First-principles data

1. Hf2Ni2Sn (P42/mnm), (100) surface, 3.5 Å film: HISS (remark: doubtful: it includes the strain energy of another functional's geometry) E_surf 2.2 J m⁻²